[HSEsol] CrPdFe2Ni2 (space group Imm2) (remark: not the ground state; doubtful: the cell and its end members may not have kept one structure): energy of mixing ΔE_mix (reference states: CrPdNi4 and CrPdFe4, both in space group F-43m) = -142.4 meV per atom